Crystal & Case & Method & Remark & Integrated IR intensity of a single line as high as the loss peak, per cell [km/mol] \\
\hline
α-cristobalite SiO2(101) with 4.9 single silanols per nm² & loss peak (mostly the antisymmetric Si-O stretch of O bonded to two Si) in the infrared difference spectrum (after less before, reacting groups only, field normal to the surface, 20 cm-1 line width) of the step O-SiMe3* + ZrCl4 → O-ZrCl3* + SiMe3Cl (earlier: SiMe3(NMe2) binds at O-H and loses NMe2 as HNMe2), 1.6 nm² cell & r2SCAN+rVV10 & not checked against measurements; the product may have lower forms & 350 \\